DFT results

IGZO (space group P2/m), Mg-on-Zn substitution adjacent to a Li-on-Zn substitution (MgZn–LiZn), Ga and Zn ordered in rows, charge -1, atom: O with 2 Ga at 1.87 Å, 1 Li at 2.03 Å and 1 Mg at 2.15 Å, 2.0 Å from the defect
functional: PBEsol ΔSCF on r²SCAN geometries
remark: such values missed their lab check
oxygen 1s core-electron binding energy minus its value at the same site in the defect-free lattice: -0.62 eV
O 1s BE shift referenced to the mean over O sites in the pristine host: -0.36 eV